DFT-PBEsol gives ZnLaPN in R3m a lowest optical phonon at the zone centre (negative if imaginary) of 89.18 cm⁻¹, a resistivity from phonons at 300 K (in the basal plane) of 64.71 μΩ cm, a resistivity from phonons at 300 K (along c) of 87.78 μΩ cm, an electron-phonon coupling constant λ of 0.692 and an electrons' mean free path at 300 K of 2.469 nm.